1. AlN(10-10), with one NH2 on each top Al and one H on each top N, band of the rock of NH2 bonded to Hf (mixed with the antisymmetric Hf-N stretch of NH2 bonded to Hf; the higher in wavenumber of 2 such; one mode per cell) at the reacting site before the step N-H* + N-Hf(NH2)3* → (N)2Hf(NH2)2* + NH3 (earlier: HfCl4 binds at N-H and loses Cl as HCl, then NH3 replaces the grafted group's Cl with NH2, releasing HCl (three times)), 0.9 nm² cell: rev-vdW-DF2 (remark: not checked against measurements) IR intensity per cell with the field normal to the surface 5.1 km/mol
2. zinc-blende indium phosphide, nickel on the indium site (Ni_In), 1 × 10^20 defects per cm^3, each with charge -1 and 2 unpaired electrons, no phonon scattering by free carriers: PBEsol (partly with r2SCAN force constants) + T-matrix and Boltzmann transport (remark: the same calculation in r2SCAN missed its lab check on dopants that give free carriers; leaves out scattering by the defect's spin or reorientation; from a small supercell, whose images affect the defect strongly; sensitive to a small gap between the defect's levels) lattice thermal conductivity at room temperature with defect scattering from the mass difference only 35.2 W/(m K)
3. pristine Mo(110) slab, band of the Zn-C stretch of CH2 bonded to C and Zn (one mode per cell) at the reacting site after the step ZnEt2 → ZnEt* + Et*, 1.1 nm² surface cell: rev-vdW-DF2 (remark: such values missed their lab check in r2SCAN+rVV10; the product may have lower forms) vibrational frequency in the harmonic approximation 483 cm-1
4. Mg on Ru's site in amorphous Ru80P20, mean over sites: PBEsol on r2SCAN geometries (remark: not checked against measurements; a learned potential made the glass; sites were chosen for an easy hop of the host's atom) impurity–vacancy binding energy with a neighboring V_Ru (positive values mean attraction) 0.43 eV
5. Ru(0001) covered by a quarter monolayer of hcp-hollow O in a (2×2) structure, band of the umbrella of CH3 bonded to Al (one mode per cell) at the reacting site after the step AlMe3 → AlMe2* + Me*, 1.0 nm² surface cell: rev-vdW-DF2 (remark: such values missed their lab check in r2SCAN+rVV10; the product may have lower forms) vibrational frequency in the harmonic approximation 1170 cm-1
6. 4H-SiC (P63mc), Mg on Si's site next to Mg on Si's site, in its lowest form at each charge: HSE (remark: the spin is unsure; not checked against measurements) ΔV_rel (q = -1, E_F = E_V) 15.2 Å3, relaxation volume at charge -1, Fermi level at the bottom of the conduction band 14.9 Å3, linear strain dependence of the formation energy under in-plane biaxial tension on (001), defect charge -1, Fermi level pinned at the valence band edge -386 meV/%, strain derivative of the defect formation energy for uniaxial stress along [100] (tensile strain positive), charge state -1, E_F at the VBM, minimum over defect orientations -174 meV/%, upper limit over orientations of the formation energy vs. tensile strain slope, uniaxial stress along [100], charge -1, Fermi energy at the valence band edge -133 meV/%
7. amorphous InGaZnO_x (In/Ga/Zn molar ratio 4/2/3), In atom (neighbours O at 2.00, 2.05, 2.07 and 2.08 Å; nearest metal Ga at 3.17 Å; 2.9 Å from the defect) at an O vacancy holding one H (charge 0; as H on metal; the missing O was bonded to 2 In and 1 Zn; nearest metals Zn at 1.9 Å, In at 1.9 Å, In at 2.9 Å, In at 2.9 Å and Ga at 3.2 Å): HSE06 on r2SCAN geometries (remark: a learned potential made the glass; this form is never the stable one in HSE06) s-channel spin population in the atom's projector augmented-wave sphere -0.001 electrons, atomic p spin population (PAW sphere) -0.001 electrons, local d spin magnetization in the PAW sphere 0.000 electrons
8. elementary step MoO2Cl2* → MoOCl2* + O* on tetragonal MoSi2(112) (Si termination) with CH3 pre-adsorbed at 6.5 per nm², supercell area of 1.24 nm²: optB88-vdW//rev-vdW-DF2 (remark: the same calculation in rev-vdW-DF2 missed its lab check on clean surfaces' barriers; the layer has a lower arrangement that the search missed; the surface itself rearranges; the layer rearranges into a higher form than its reference, and a lower one may exist; may include a further rebuilding of the surface) TS energy vs. gas-phase reactant -2.11 eV, change in apparent activation energy relative to the clean surface, both measured from the gas phase 0.44 eV